Simulation summary

crystal; symmetry; theory; bulk modulus [GPa]
orthorhombic CaSnN2; Pna2_1, no. 33; r2SCAN+rVV10; 98
CrMo17N36; R3m; r²SCAN; 347
tetragonal NdPt2AlSi; P4/nmm, no. 129; r²SCAN; 148
tetragonal Tm4HfN5; I4/m, no. 87; r²SCAN; 207
orthorhombic S8O; Pca2_1, no. 29; r2SCAN+rVV10; 11
cubic Mg4RhAg3; Im-3m, no. 229; r²SCAN; 84
tetragonal TbMgGa3; I-4m2, no. 119; r²SCAN; 72
Hg8Cd7PdO16; C2/m; PBEsol; 54